DFT results

Compound & Space group & Functional & Band edge's slope at 300 K (valence edge at a fixed lattice) [meV/K] & Band edge's zero point shift (valence edge at a fixed lattice) [meV] & Band edge's shift at 300 K (valence edge at a fixed lattice) [meV] \\
\hline
orthorhombic MgSnN$_2$ (magnesium tin nitride) & Pna2$_1$ & DFT-r2SCAN & 0.19 & 107 & 140 \\